Ga₂TeSe in #164, neutral Ga vacancy (V_Ga) (next to 1 Ga and 3 Te), 32-atom cell
functional: PBE+D3(BJ)
remark: doubtful: the moment doesn't fit the electron count, so bands are partly filled on this k-mesh
calculated gap between the highest occupied and lowest unoccupied levels: 0.000 eV

TaMo₂ReS₈ in #25, neutral interstitial Mo (Moᵢ), 24-atom cell
functional: DFT-r2SCAN
calculated gap between the highest occupied and lowest unoccupied levels: 0.000 eV

In₄TeSe₂S in #156, Sb on the Se site (Sb_Se) (site 2 of 2), 1 in 8
functional: PBE+D3(BJ)
remark: doubtful: the moment doesn't fit the electron count, so bands are partly filled on this k-mesh
calculated gap between the highest occupied and lowest unoccupied levels: 0.000 eV

Cd₂InVAs₄ in #82, Tl on the Cd site (Tl_Cd) (site 2 of 2), 1 in 8
functional: DFT-PBE
remark: doubtful: the moment doesn't fit the electron count, so bands are partly filled on this k-mesh
calculated gap between the highest occupied and lowest unoccupied levels: 0.000 eV

MoS₂, Fe on the Mo site (Fe_Mo) in a sheet, 14.3% Fe
functional: DFT (LDA)
calculated gap between the highest occupied and lowest unoccupied levels: 0.000 eV

C, 2D slab
functional: DFT (LDA)
calculated gap between the highest occupied and lowest unoccupied levels: 0.000 eV

In2AlAs2Sb in P3m1, Mg substituting for In (next to 3 As and 1 Sb), under -1.6% of biaxial strain in the (0001) plane (on the ordered crystal's own axes), 25% Mg
functional: DFT-HSE06
calculated gap between the highest occupied and lowest unoccupied levels: 0.000 eV

413 MAX phase Ti₄AlN₃, Ge on the Al site (Ge_Al), 16.7% Ge
functional: DFT-PBE
calculated gap between the highest occupied and lowest unoccupied levels: 0.000 eV